First-principles data

Task: estimate the r²SCAN+rVV10 result for SrPbO₂ (space group P4mm).
Answer: density ρ 7.768 g/cc, average nearest-neighbor distance 2.361 Å, average distance from Pb to its 4 nearest neighbors 2.327 Å and average distance from Sr to its 4 nearest neighbors 2.463 Å

In experiments on unstrained SiC (2H, P63mc), the electronic permittivity is 6.51 (in the basal plane) and the refractive index is 2.6686 (at 500 nm).
Q: What does DFT-r2SCAN give for 2H-SiC (space group P6₃mc) (+4.5% shear strain between [11-20] and [1-100])?
A: The lowest optical phonon frequency at Γ (imaginary shown as negative) is 267.4 cm-1, the average high-frequency dielectric constant is 6.609 and the n_∞ (orientational average) is 2.571.

Task: estimate the DFT-PBEsol result for ordered LuNiGe₀.₅Si₀.₅ (space group P6̄m2) (on the lattice of La2Ni2GeSi).
Answer: ab-plane electron-phonon resistivity at 300 K 35.35 μΩ-cm, electron-phonon coupling constant λ 0.948 and mean free path l_e of conduction electrons at 300 K 2.514 nm

Q: What does DFT-PBEsol give for CsAuO₂ (space group C2/m) (remark: doubtful: two programs disagree under PBEsol)?
A: The enthalpy of formation is -0.78 eV per atom.

Task: estimate the M11 result for ordered In₀.₂₅Al₀.₇₅N (space group Amm2).
Answer: calculated E_gap 8.79 eV

Q: What does DFT-PBEsol give for Sb3AsNb4O16 (space group P1)?
A: The ε(0) is 46.8.

Q: What does PET-OMAD-S (machine-learned potential) give for Mg₂PbS₃ (space group P3̄m1) (+1% biaxial strain in the (0001) plane)?
A: The strain energy is 1.567 meV per atom and the mean biaxial stress (tension positive) is 1.232 GPa.

Q: What does DFT-r2SCAN give for Hf₂PdPt₃Au₂ (space group C222)?
A: The density ρ is 18.02 g/cc, the average nearest-neighbor distance is 2.846 Å, the lattice parameter a is 5.747 Å, the lattice constant b is 8.050 Å, the c-axis lattice parameter is 5.746 Å and the average distance from Pd to its 12 nearest neighbors is 2.863 Å.